Task: estimate the r2SCAN meta-GGA result for the bismuth–carbon complex (Bi$_\text{Si}$–C$_\text{Si}$) in silicon (charge +1, C3v symmetry, atom: the defect's C, with 3 Si and 1 Bi as neighbours).
Answer: on-site force constant (stiffest axis, with all other atoms held) 14.9 eV/Å², on-site force constant (middle axis, with all other atoms held) 14.9 eV/Å² and on-site force constant (softest axis, with all other atoms held) 9.70 eV/Å²

Task: estimate the detailed balance with unit sticking on r²SCAN+rVV10//rev-vdW-DF2 result for CH$_3$NCH$_2$ adsorbed on the Cu (111) facet (remark: the same calculation in rev-vdW-DF2 missed its lab check on binding energies).
Answer: log10 of the desorption rate constant in s⁻¹ (200 °C) 6.8, log10 of the desorption rate constant in s⁻¹ (300 °C) 8.4 and log10 of the desorption rate constant in s⁻¹ (400 °C) 9.5

Q: What does r²SCAN+rVV10 give for a Si atom (in C4H12NO3Si; bonded to N and 2 C, and to O of the surface) of the adsorbed product of the step O-SiMe2(NMe2)* + O3 → O-SiMe(NMe2)(CH2-OOOH)* (earlier: SiMe2(NMe2)2 binds at O-H and loses NMe2 as HNMe2) on hydroxylated α-cristobalite SiO$_2$(101) (single silanols, 4.9 OH/nm²) (adsorbate coverage of 0.61 per nm²) (remark: the product may have lower forms)?
A: The bond length Si-N is 1.74 Å, the shortest bond length Si-C is 1.85 Å, the longest bond length Si-C is 1.89 Å, the bond length Si-O (to the surface) is 1.63 Å and the height above the adsorbate-free surface's top heavy atom is 1.6 Å.

Q: What does HSE06 hybrid DFT give for the phosphorus–vacancy complex (P$_\text{N}$–V$_\text{N}$) in beta-silicon nitride (at the energy minimum of the migration path) (remark: a rival form or path lies close; not checked against measurements)?
A: The lowest principal value of the elastic dipole (positive if it expands the crystal) (charge +1, Fermi level at the valence band top) is -3.4 eV, the middle principal value of the elastic dipole (positive if it expands the crystal) (charge +1, Fermi level at the valence band top) is 15.7 eV and the highest principal value of the elastic dipole (positive if it expands the crystal) (charge +1, Fermi level at the valence band top) is 27.4 eV.

Q: What does r²SCAN+rVV10 give for the reaction Si-O + NH3 → Si-NH2 + H-O of one molecule with one Si-O bond in methylated silica glass (SiCOH) with three Si atoms for every two methyl groups (simulation cell Si$_{27}$C$_{18}$O$_{45}$H$_{54}$) (at one 1.63 Å bond selected for a low product energy, attacked Si coordinated by 3 O and 1 C, leaving O by 2 Si, Si–O–Si angle 138°) (remark: barely checked against measurements; the glass is a bond-switching model; probably about 0.2 eV too low, to judge by coupled cluster on molecules)?
A: The transition-state energy (relative to the free gas and the empty glass) is 0.99 eV and the activation barrier (from the molecule's lowest state beside the bond) is 0.67 eV.

Q: What does RPBE on r²SCAN+rVV10 geometries give for a single W atom on unsupported pristine trigonal-prismatic (1H) monolayer WSe$_2$ at 2% equibiaxial tensile strain (remark: the same calculation in r2SCAN+rVV10 missed its lab check; the top is a crossing of two electronic states)?
A: The energy relative to the free atom (at the transition state for passing through) is -0.42 eV.

Task: estimate the optB88-vdW//rev-vdW-DF2 result for the dissociation of adsorbed CH$_3$CH$_2$CH$_2$ into adsorbed CH$_3$CHCH$_2$ and H on Mo(110) (remark: not checked against measurements).
Answer: reaction energy (each species adsorbed separately) -0.46 eV

Task: estimate the r²SCAN+rVV10 result for the etch step CH3F(g) → CH3 (on 1 N) + F (on 1 Al) (CH3F breaking its C-F bond) on bare (10-10) surface of AlN (cell area 0.93 nm²) (remark: charges from the smooth valence density).
Answer: Bader charge of the reacting Al atom at the transition state 2.44 e, Bader charge of the reacting N atom at the transition state -2.15 e, Bader charge of the reacting C atom at the transition state 0.07 e and Bader charge of the reacting F atom at the transition state -0.77 e

Task: estimate the r2SCAN meta-GGA result for an interstitial cobalt atom (Co$_\text{i}$) in zinc-blende Si$_{0.5}$Ge$_{0.5}$ (atomically ordered alloy, net magnetization 2 μB/cell (q = +1), 3 μB/cell (q = 0)) (remark: such values missed their lab check).
Answer: relaxation energy (charge +1, from the geometry of charge 0) 0.01 eV, Huang Rhys factor (charge +1, from the geometry of charge 0) 0.40, effective phonon energy (charge +1, along the +1/0 configuration coordinate) 30 meV, relaxation energy (charge 0, from the geometry of charge +1) 0.01 eV, Huang Rhys factor (charge 0, from the geometry of charge +1) 0.39 and effective phonon energy (charge 0, along the +1/0 configuration coordinate) 29 meV

Q: What does HSE06 hybrid DFT give for the oxygen self-interstitial (O$_\text{i}$) in α-alumina (net spin moment: 2 μB for charge +2, 1 μB for charge +1) (remark: the same atoms are lower as another defect; the spin is unsure)?
A: The mass-weighted displacement ΔQ between the charge states (+2/+1) is 1.83 amu^½ Å and the largest displacement of an atom between the charge states (+2/+1) is 0.22 Å.

Task: estimate the r2SCAN meta-GGA result for a Zn atom (bonded to 4 O; 2.50 Å from the defect) at interstitial H (charge +1; as a hydroxyl; nearest metals Zn at 2.5 Å, Zn at 2.5 Å, Zn at 2.6 Å, Zn at 2.7 Å and Zn at 2.8 Å) in a-InZnO (In:Zn = 1:5) (remark: such values missed their lab check; a learned potential made the glass; includes a lasting rearrangement of the glass).
Answer: quadrupole coupling C_Q of ⁶⁷Zn 14.1 MHz and field-gradient asymmetry η 0.37

Task: estimate the LAK on r²SCAN geometries result for Ge-doped ZnO (P63mc, 2.78% of Zn sites substituted, 1.2×10²¹ cm⁻³) (neutral dopants arranged periodically, fixed undoped r2SCAN cell, without spin-orbit interaction) (remark: the same calculation in HSE06 missed its lab check).
Answer: calculated change in the band gap on doping (between the host-like band edges) -0.178 eV